We ran r2SCAN on BaGaAl [C2] and found that its real part of the dielectric function at 633 nm is 7.3 and its dielectric loss factor ε″ at 633 nm wavelength is 17.
When tetragonal SrRh<sub>2</sub>Sn<sub>2</sub> [P4/nmm, tetragonal] is calculated with r2SCAN, the real part of the dielectric function at 633 nm is -5.7 and the dielectric loss factor ε″ at 633 nm wavelength is 12.